Simulation summary

r2SCAN+rVV10 predicts that the reaction Zr-O + NH3 → Zr-NH2 + H-O of one molecule with one Zr-O bond in ZrSiO4 glass (bare site, one typical 1.99 Å bond, target Zr with 6 O neighbors, leaving O with 3 Zr neighbors, angles to the bond 107° and 119°) (remark: a learned potential made the glass) has a net charge on the attacked Zr by Bader partitioning of 2.68 e and a Bader charge of the leaving oxygen of -1.30 e.